1. cubic CoRuAl2 in Fm-3m, #225, neutral vacant Co site (Va_Co): DFT (r2SCAN) total magnetic moment change ΔM upon vacancy formation 1.29 Bohr magnetons
2. tetragonal Na8GdGa4AlGe6O24(BH4)2 in P-4, #81: DFT (r2SCAN) atomic volume 14.2 A^3/atom
3. (031)-oriented orthorhombic AgBi3 surface in Imm2, #44: r2SCAN+rVV10 surface energy σ 0.47 J m-2
4. tetragonal Si5O4Se6 in I-4, #82: DFT (r2SCAN) atomic volume 28.0 A^3/atom
5. LaCo3Pt2 in P6/mmm, (20-21) surface: DFT (r2SCAN) surface energy σ 1.48 J m-2
6. tetragonal RuNbO4 in I41md, #109: DFT (r2SCAN) theoretical density 6.39 g/cm^3, energy of cohesion 6.13 eV/atom, N(EF) 0.109 per eV per atom
7. (101)-oriented orthorhombic LaNiCu surface in Pnma, #62: RPBE ΔE_ads of undissociated N2 at the RPBE level -0.44 eV
8. (100)-oriented monoclinic Sr2LuNbO6 surface in P21/c, #14: DFT (r2SCAN) surface energy σ 1.26 J m-2
9. monoclinic Dy5AsS5 in C2/m, #12: DFT (r2SCAN) atomic volume 23.5 A^3/atom
10. SrBeSi in P63/mmc, (11-24) surface: DFT (r2SCAN) vacuum work function 3.26 eV
11. Pb5Hf4ZrO15 in R3m: DFT (r2SCAN) net magnetic moment μ 0.00 Bohr magnetons per atom
12. (001)-oriented tetragonal Pd13Be11Ga2 surface in P4/mmm, #123: RPBE RPBE adsorption energy of CH3 0.24 eV, RPBE adsorption energy of C relative to that of CH3 3.77 eV
13. rhombohedral Mg2InTaO6 in R3, #146: DFT (r2SCAN) bulk modulus 169 GPa
14. orthorhombic thallium(I) bromide: hybrid DFT (HSE06) theoretical band gap Eg 2.69 eV [experimental value: TlBr (CsCl type, Pm-3m): band gap 2.68 eV]
15. Sr4Ti3GeO12 in P4/m: DFT (r2SCAN) effective static dielectric constant seen by a point charge 202.5
16. BaSrF4 in P4/mmm, (101) surface: DFT (r2SCAN) ionization potential 7.67 eV
17. (0001)-oriented rhombohedral KPd4As2 surface in R-3m, #166, slab: large: DFT (r2SCAN) E_ads(H) from r2SCAN 0.03 eV
18. Y2Po3 in Fddd: DFT (r2SCAN) (remark: another defect is cheaper) lowest antisite pair formation energy 5.76 eV
19. orthorhombic Ca24PdSn3O32 in Amm2, #38: r2SCANh net magnetic moment μ 0.00 Bohr magnetons per atom
20. (11-20)-oriented rhombohedral Ca2ErTaO6 surface in R3, #146: DFT (r2SCAN) (remark: a learned potential puts a cut that couldn't be used 0.35 J/m² lower; 4f levels left out) electron affinity Eea calculated with a semilocal XC functional 1.58 eV, ionization energy (IE) calculated with a semilocal XC functional 6.81 eV
21. orthorhombic Bi2Se2S in Pnma, #62: HSE06+D3 net magnetic moment μ 0.00 Bohr magnetons per atom
22. trigonal Zr8Pb3C7 in P-3m1, #164: DFT (r2SCAN) theoretical density 8.09 g/cm^3, signed distance to the hull of all other phases (positive above) 32 meV per atom, energy of cohesion 6.78 eV/atom, N(EF) 0.28 per eV per atom
23. SrY3Sc4S8 in P2/m: DFT (r2SCAN) surface energy of the most stable facet and termination 0.53 J m-2, work function of the most stable termination of the lowest-energy surface 1.99 eV
24. Ca4Cd3ZnHf8O24 in Pm, (010) surface: DFT (r2SCAN) surface energy σ 1.30 J m-2